Computed values

* rhombohedral MgO₆Zn₅ (space group R3): DFT (PBE) formation energy per atom -1.62 eV/atom
* In4Ga3As7 (space group R3m): vdW-DF-C09 (remark: doubtful: it includes the strain energy of another functional's geometry) formation energy per atom -0.22 eV/atom
* monoclinic ordered CdSe₀.₇₅Te₀.₂₅ (space group Cm): PET-MAD-S 1.6 (machine-learned potential) formation energy per atom -0.71 eV/atom
* trigonal Hg₆S₄SeTe (space group P3m1): DFT (PBEsol) formation energy per atom -0.15 eV/atom
* tetragonal La₂NiO₆Sn (space group P4/mmm): DFT-LDA (remark: doubtful: it includes the strain energy of another functional's geometry) formation energy per atom -2.49 eV/atom
* rhombohedral AuFeMn₂O₆ (space group R3): r2SCAN meta-GGA (remark: doubtful: it includes the strain energy of another functional's geometry) formation energy per atom -1.43 eV/atom
* tetragonal Al₂Au₂PdSb (space group P-4m2): DFT-LDA formation energy per atom -0.17 eV/atom
* orthorhombic Al₆NbTi₂ (space group C222): SCAN formation energy per atom -0.16 eV/atom